Formula  System  Method  Remark  Shortest bond from adsorbate O to surface Ga [Å]  Largest change in O-H bond length on adsorption [Å]
OH adsorbed on GaN(0001), with three F for every four top Ga atoms  coverage 0.95 per nm², intact  r²SCAN+rVV10  a self-trapped state could be lower; the gap nearly closes, so it's sensitive to the cell and method; the slab has an unscreened polarization field; a bond of the surface opens  2.07  -0.008